## amorphous SiO2 with 4.1 OH groups/nm², surface O atom (bonded to Si, and to N of the adsorbate; 1.1 Å below the adsorbate-free surface's top heavy atom) beside adsorbed atomic N, θ = 0.69 nm⁻²
r2SCAN on r2SCAN+rVV10 geometries results
remark: one small patch, and a learned potential made the glass; the surface is metastable, as it has a lower form; a bond of the surface opens
Bader charge of O (ground state): -0.94 e
Bader charge of O (with the core hole, counting its charge): -0.56 e
local spin moment of O (ground state): 0.18 μB
local spin moment of O (with the core hole): 0.05 μB

## ordered Hf0.5Zr0.5O2 in Pc, monoclinic, strontium atom occupying a hafnium lattice site paired with an oxygen monovacancy, polar orthorhombic phase, Hf and Zr in alternate (001) planes, charge 0, on the O site with 2 Hf at 2.04 to 2.13 Å and 1 Zr at 2.17 Å, atom: O with 2 Zr at 2.09 to 2.21 Å, 1 Hf at 2.12 Å and 1 Sr at 2.51 Å, 2.5 Å from the defect
r2SCAN results
Bader charge of O (ground state): -1.34 e
change in the Bader charge of O (from the perfect crystal): 0.00 e